Calculated properties

When Sn on In's site with added H near the interface of amorphous HfO2 on amorphous In2O3 (3.0 Å into the amorphous In2O3 from interface 1) is calculated with r2SCAN (remark: one site in one model; includes a wider rearrangement of the stack; not checked against measurements), the energy required to remove the H atom to a free neutral atom at fixed defect charge +3 is 3.74 eV, the energy required to remove the H atom to a free neutral atom at fixed defect charge +2 is 5.02 eV and the binding energy of H relative to a free H atom (positive if bound), Fermi level at the VBM of amorphous In2O3 is 4.80 eV.